DFT results

- threefold-coordinated C atom on a top-layer Si site (three C neighbors, one dangling bond) near the polar 4H-SiC/SiO2 interface in model 4, 0.9 Å into the 4H-SiC from interface 1, the Si face, (0001), of 4H-SiC against SiO2, total charge 0, reaction: C-H + NH3 → C-NH2 + H2: r2SCAN + harmonic transition-state theory (remark: one path at one site in one model; the bonds that change differ from those named; only H's modes are counted; no tunnelling; not checked against measurements) KIE (kH/kD) of the forward reaction at 125 °C 13.1, KIE (kH/kD) of the forward reaction at 400 °C 4.3, ratio of reverse rate constants for H and D, kr(H)/kr(D), at 125 °C 2.5, ratio of reverse rate constants for H and D, kr(H)/kr(D), at 400 °C 2.2